Calculated properties

## Cd2Zn5Te7 (space group #1), copper on the zinc site (site 2 of 5), 1 in 10
PBEsol results
substitution energy: 1.07 eV

## Ca2RuGa3 (space group #194)
PBEsol results
remark: without LO-TO splitting
maximum zone-center phonon frequency (no LO-TO splitting): 241 cm⁻¹